Q: What does optB88-vdW//rev-vdW-DF2 give for the PF₃ adsorbate layer on the mixed Mo–N termination of β-Mo₂N(001) (in-plane cell area 1.08 nm²) (remark: not checked against measurements)?
A: The average E_ads at 5.6 adsorbates/nm², negative for exothermic adsorption is -1.38 eV.